Computed values

K3AgH2N2 in R3m, rhombohedral was studied in DFT-PBE (remark: doubtful: the cell and its end members may not have kept one structure), where its energy of mixing from K2HN and Ag2HN in the R3m structure equals -7.196 meV/atom.